RuSi (ruthenium monosilicide) [Pm-3m], V_Si–I complex, iodine with 8 Ru and 6 Si in its coordination shell | RPBE on rescaled r2SCAN geometries (remark: not checked against measurements; the small cell strains the interstitial, raising its energy) | binding energy of interstitial I to the vacancy (positive if they attract, without zero-point energy) 5.88 eV | binding energy of interstitial I to the vacancy (positive if they attract, with zero-point energy from r2SCAN) 5.88 eV